1. amorphous In-Ga oxide (In:Ga = 1:1), O atom (bonded to 3 In and 1 Ga; 3.37 Å from the defect) at interstitial H (charge +1; as a hydroxyl; nearest metals In at 2.5 Å, Ga at 2.7 Å, In at 2.7 Å, In at 2.8 Å and Ga at 2.9 Å): LAK on r2SCAN geometries (remark: such values missed their lab check; a learned potential made the glass) ¹⁷O quadrupolar coupling constant C_Q 2.27 MHz
2. reaction NiCp(NO)* → Ni(Cp)* + NO* on Al-terminated Ni2Al3(10-11): harmonic transition-state theory on optB88-vdW//rev-vdW-DF2 (remark: the same calculation in rev-vdW-DF2 missed its lab check on barriers; it probably has a faster way to split; only an estimate, as no saddle converged; further bonds break past the saddle) log10(k$_1$/s⁻¹), forward step, T = 200 °C 9.0, log10(k$_1$/s⁻¹), forward step, T = 300 °C 9.7, log10(k$_1$/s⁻¹), forward step, T = 400 °C 10.1, log10(k$_{rev}$/s⁻¹) at 300 °C, per site at unit coverages -10.8, log10 of the reactive sticking coefficient at 300 °C 0.0
3. monoclinic HfO2 [P21/c], Al on Hf's site next to Sn on Hf's site, charge 0, spin 1/2, about C1 symmetry, nucleus: O with 1 Al at 2.11 Å, 1 Hf at 2.28 Å and 1 Sn at 2.28 Å, with the most spin: r2SCAN on HSE06 geometries (remark: a lower, rearranged state exists; in a test radical the isotropic part was over 25% off the all-electron value) isotropic part of the ¹⁷O hyperfine tensor -94.0 MHz, uniaxial hyperfine constant b of the oxygen-17 nucleus (A∥ = a + 2b) -116 MHz
4. amorphous In-Ga oxide (In:Ga = 3:1), O atom (neighbours Ga at 1.97 Å (which has 5 O), In at 2.24 Å (4 O), In at 2.24 Å (6 O), In at 2.28 Å (5 O); 2.61 Å from the defect) at an O vacancy (charge 0; the missing O was bonded to 3 In and 1 Ga; nearest metals In at 1.7 Å, In at 2.0 Å, Ga at 2.4 Å, In at 2.7 Å and In at 3.6 Å): DFT-r2SCAN (remark: not checked against measurements; a learned potential made the glass; with the core hole its sign may differ) O 1s BE shift (initial state only) vs. mean O BE of the defect-free film 0.51 eV, change in the atom's initial-state O 1s binding energy on introducing the defect 0.35 eV
5. the aqueous cleavage of the Si-Si bond of Si(OH)3-SiH(SiH3)2 (a cluster model of silicon) by F⁻, 3 further explicit waters, etchant at 1 mol/L, associative path: LC-ωPBE-D3(BJ)/SMD//B3LYP-D4 (remark: this method missed its lab check) Δ‡G at 25 °C (greatest increase from the reactants or any preceding local minimum) 51.3 kJ mol⁻¹, common logarithm of the transition-state theory (TST) rate per bond per second in 1 molar etchant at 25 °C 3.8
6. Mo$_3$Si [Pm$\bar{3}$n, No. 223], Hf diffusing by the vacancy mechanism, substituting for Mo, as a complex with a vacant Mo site: DFT-r2SCAN (remark: not checked against measurements; activation energies built on it missed their lab check) barrier to long-range 3D migration 3.71 eV, peak energy of the highest impurity–vacancy exchange step, measured from the most strongly bound impurity–vacancy pair 3.71 eV
7. Ir(111)-(2×2)-O (fcc hollow, 1/4 ML), band of the Ru-C stretch of CH bonded to two C and Ru (mixed with the skeletal bend at C bonded to three C and Ru; skeletal bend at CH bonded to two C and Ru; 5 modes per cell) at the reacting site after the step Ru(EtCp)2 → C14H17Ru* + H* (Ru(EtCp)2 dissociates at a C-H bond of an ethyl's CH3), supercell cross-section 1.0 nm²: r2SCAN+rVV10 (remark: the product may have lower forms) mean bond length ⟨r⟩ of the stretching bonds 2.180 Å, bond-parallel Cartesian force constant k$_∥$ between the two bonded atoms 6.3 eV/Å², share of the assigned vibration in the band 44 %
8. amorphous form of HfOF$_2$, ligand transfer F* + BCl3 → Cl* + BFCl2, which hands Cl to a top Hf atom (originally bonded to 6 F), 1.39 nm^2 surface supercell: RPBE//r2SCAN+rVV10 (remark: not checked against measurements; one site of one small amorphous model) relative energy of the most stable bound configuration found, referenced to the separated reactants -0.02 eV, reaction energy from the most strongly bound state found to the separated products -0.22 eV
9. clean β-Ga$_2$O$_3$(010) slab, surface Ga atom (bonded to 4 O; 0.7 Å below the adsorbate-free surface's top heavy atom) beside reacted H2S (split into SH (on Ga) and H (on O)), at a coverage of 0.73/nm²: PBEsol ΔSCF on r2SCAN+rVV10 geometries (remark: its lab check passed, but had no case like this; the surface is metastable, as it has a lower form; its calibration, in a metal, may not carry over; other products may be lower) Ga 2p3/2 binding energy (referenced to the vacuum level of the adsorbate-free surface, calibrated to one measured line) 1123.84 eV
10. EtSH adsorbed on bare monoclinic ZrO2(001), coverage 0.93 per nm², reacted: split into C2H5S (on Zr) and H (on O), 1 S-H bond opened: rev-vdW-DF2//r2SCAN+rVV10 (remark: not checked against measurements; the surface is metastable, as it has a lower form; other products may be lower) energy change on reactive adsorption of the gas-phase molecule (negative if exothermic) -1.73 eV
11. sapphire (Al$_2$O$_3$), F$_\text{O}$–N$_\text{O}$ pair, charge +1, spin 1/2, about C1 symmetry, nucleus: O with 4 Al at 1.85 to 2.02 Å, 2.64 Å from the atom with the most spin: PBEsol on HSE06 geometries isotropic part of the ¹⁷O hyperfine tensor -10.4 MHz, uniaxial hyperfine constant b of the oxygen-17 nucleus (A∥ = a + 2b) -8.44 MHz, ¹⁷O nuclear quadrupole coupling e²Qq/h 2.32 MHz, net unpaired spin inside the atomic Voronoi polyhedron 0.051 electrons
12. Al [Fm$\bar{3}$m, No. 225], substitutional Mn-Mn pair on Al sites, AFM pair configuration, d = 4.87 Å vs 4.88 Å on the ideal lattice, 2 host neighbors in common, 108-site cell: PBEsol on rescaled r2SCAN geometries (remark: the same calculation in r2SCAN missed its lab check on indium's pairs in Cu and Ag; may not be converged with the k-mesh) binding energy E$_b$ (positive values indicate an attractive interaction) 0.073 eV
13. Ni(111) with 1.2 F per nm² on its terrace, etch step *Ni + *F → NiF(g) (the Ni is an adatom, and takes F from the terrace), 0.83 nm² cell: transition-state theory on RPBE//r2SCAN+rVV10 (remark: not checked against measurements; a higher saddle may lie on the way; the products lie above the transition state) log10 k for crossing the barrier at 25 °C (k in s⁻¹) 8.7, log10 k for crossing the barrier at 250 °C (k in s⁻¹) 10.5, log10 k for crossing the barrier at 600 °C (k in s⁻¹) 11.5
14. wurtzite AlN, Ca$_\text{Al}$–Zn$_\text{Al}$ pair, charge 0, spin 1, about C1 symmetry, nucleus: Ca with 5 N at 2.17 to 2.82 Å, part of the defect, 2.23 Å from the atom with the most spin: PBEsol on HSE06 geometries quadrupole coupling constant e²qQ/h of ⁴³Ca -2.67 MHz, net unpaired spin inside the atomic Voronoi polyhedron 0.072 electrons
15. a-In–Ga–Zn–O with cation ratio In:Ga:Zn = 3:2:1, In atom (bonded to 6 O at 2.09 to 2.37 Å), non-defective cell, melt-quench realization 8: HSE06 on r2SCAN geometries (remark: such values missed their lab check, which had only other elements; a learned potential made the glass) indium-115 quadrupolar coupling C_Q -140 MHz
16. Hf on W's site in amorphous W64B20N16, mean over sites: PBEsol on r2SCAN geometries (remark: not checked against measurements; a learned potential made the glass; some hops end in hardly any well; some hops differ from the host atom's; only 2 sites gave a value; sites were chosen for an easy hop of the host's atom) vacancy-mechanism activation energy referenced to W self-diffusion, ΔE$_m$ − E$_b$ with E$_b$ positive for attraction -0.80 eV
17. amorphous In-Ga oxide (In:Ga = 1:5), Ga atom (bonded to 5 O at 1.88 to 1.95 Å), defect-free, quenched sample 4: HSE06 on r2SCAN geometries (remark: such values missed their lab check; a learned potential made the glass) ⁷¹Ga C_Q -8.2 MHz
18. 4H-SiC [P6$_3$mc, No. 186], Al$_\text{C}$, quasi-cubic C site, spin moment 0 μB in charge state +5 and 1 μB in charge state +4: DD-r2SCAN (remark: it has rearranged away from the named sites; an unsure charge correction) trap level E$_t$ − E$_v$ (+5/+4) 0.12 eV, trap depth E$_c$ − E$_t$ (+5/+4) 3.38 eV
19. pristine p(2×2)-reconstructed Ge(100) with buckled dimers, surface Ge atom (bonded to 3 Ge, and to C of the adsorbate; 0.4 Å below the adsorbate-free surface's top heavy atom; one of 2 alike) beside the adsorbed product of the step AlMe2* → AlMe* + Me* (earlier: AlMe3 monomer dissociates at its bond to Me), at a coverage of 0.78/nm²: r2SCAN ΔSCF on r2SCAN+rVV10 geometries (remark: its lab check passed, but had no case like this; a 3p hole stands in for the 3d one; the product may have lower forms) Ge 3d5/2 binding energy (referenced to the vacuum level of the adsorbate-free surface, calibrated to one measured line) 33.80 eV, Ge 3d5/2 binding energy shift relative to the substrate peak 0.00 eV, Ge 3d5/2 CLS in the initial-state approximation, relative to the substrate peak -0.17 eV, final-state component of the Ge 3d5/2 CLS (referenced to the substrate line) 0.17 eV
20. Al$_3$Ru$_2$ [I4/mmm, No. 139], Re diffusing by the vacancy mechanism, substituting for Al, as a complex with a vacant Al site: PBEsol on r2SCAN geometries (remark: not checked against measurements) solute–vacancy binding enthalpy at 0 K (positive when the pair is bound) 0.40 eV
21. β-Si$_3$N$_4$(0001) with surface densities of 6.0 nm⁻² for NH$_2$ and 6.0 nm⁻² for NH, band of the bend of NH bonded to two Si (mixed with the rock of NH2 bonded to Si; the lower in wavenumber of 2 such; one mode per cell) at the reacting site before the step N-MoF5* + N2H4 → N-MoF4(NHNH2)* + HF (earlier: MoF6 binds at N-H and loses F as HF; one surface proton had also moved), supercell cross-section 1.5 nm²: rev-vdW-DF2 (remark: not checked against measurements) infrared intensity per cell for polarization perpendicular to the surface 0.1 km/mol
22. IrO$_2$(101)/PbZr$_{0.5}$Ti$_{0.5}$O$_3$(001)/IrO$_2$(101) capacitor (P4mm film, O-terminated electrodes) under short-circuit conditions, 11 cation planes thick, ending in (Zr,Ti)O2, ordered alloy, rutile IrO2 strained to fit the film, abrupt single-domain model: PBEsol on r2SCAN+rVV10 geometries (remark: not checked against measurements; the electrode is strained by up to 5.9%; an electrode reconstructed) out-of-plane electric field E$_z$ inside the film (negative if antiparallel to P) -5.0 MV/cm
23. Si-O bond cleavage of SiH$_3$-OH by aqueous OH⁻, 3 additional explicit water molecules, 1 M etchant, associative mechanism: PBE0-D3(BJ)/SMD//B3LYP-D4 (remark: this method missed its lab check; the change with temperature is unreliable) common logarithm of the transition-state theory (TST) rate per bond per second in 1 molar etchant at 80 °C 4.9
24. diamond cubic Si, Au$_\text{Si}$–S$_\text{Si}$ pair, lowest formation energy configuration for each q: DFT-HSE06 (remark: the spin is unsure) thermodynamic transition level ε(+1/0) relative to the valence band maximum at a hydrostatic volumetric strain of -1.5% 0.522 eV, thermodynamic transition level ε(+1/0) relative to the valence band maximum at a hydrostatic volumetric strain of +1.5% 0.534 eV, defect level (+1/0) above E$_v$ with -2% biaxial strain in the (001) plane, in the energetically preferred orientation 0.340 eV, defect level (+1/0) above E$_v$ with +2% biaxial strain in the (001) plane, in the energetically preferred orientation 0.285 eV, ε(+1/0) − E$_{VBM}$ for the lowest-energy orientation under [110] uniaxial stress at -1% strain 0.422 eV, ε(+1/0) − E$_{VBM}$ for the lowest-energy orientation under [110] uniaxial stress at +1% strain 0.483 eV